First-principles data

crystal & space group & system & theory & Stokes shift energy of trivalent bismuth [eV] \\
\hline
Cs2LiScBr6 & P-3m1 & ion: Bi3+ & r2SCAN with spin-orbit coupling, ΔSCF & 0.22 \\
orthorhombic Cs$_{2}$HfO$_{3}$ & No. 63 & ion: Bi3+ & r2SCAN with spin-orbit coupling, ΔSCF & 1.19 \\
elpasolite cesium sodium scandium chloride & - & ion: Bi3+ & r2SCAN with spin-orbit coupling, ΔSCF & 0.15 \\
monoclinic Br$_{6}$LuNa$_{3}$ & No. 5 & ion: Bi3+ & r2SCAN with spin-orbit coupling, ΔSCF & 0.29 \\